Simulation summary

| Formula | Space group | Method | net magnetization [Bohr magnetons per atom] |
|---|---|---|---|
| Cs2PtVS4 | Fddd, No. 70 | r²SCAN+rVV10 | 0.00 |
| BiMnWO6 | Cc | r²SCAN+U | 0.44 |
| NaNpF6 | Fm-3m, No. 225 | DFT-r2SCAN | 0.25 |
| Ta3V7Si6 | P-62m, No. 189 | DFT-r2SCAN | 0.20 |
| Na3YNp2S6 | C2/m, No. 12 | DFT-r2SCAN | 0.67 |
| TlHgUCl6 | P-31c, No. 163 | r²SCAN+rVV10 | 0.00 |
| KMoH2Br8 | P-1, No. 2 | r²SCAN+U+rVV10 | 0.08 |
| Y4CoPt3 | Pmm2, No. 25 | DFT-r2SCAN | 0.16 |
| CaCoZn2Ga | P4/mmm, No. 123 | DFT-r2SCAN | 0.00 |
| gamma′-Co3Al | - | DFT-r2SCAN | 1.14 |
| NiNb4C2S4 | P2/m, No. 10 | DFT-r2SCAN | 0.00 |
| MnAu2(CN)8·8H2O | P-1, No. 2 | r²SCAN+rVV10 | 0.12 |
| CrNi2Ir2 | Immm | DFT-r2SCAN | 0.00 |
| CaLaCo2 | Amm2, No. 38 | DFT-r2SCAN | 0.00 |
| ScCoGa2 | Cmcm, No. 63 | DFT-r2SCAN | 0.00 |
| Li2CaNpTe4 | P2/m, No. 10 | r²SCAN+rVV10 | 0.00 |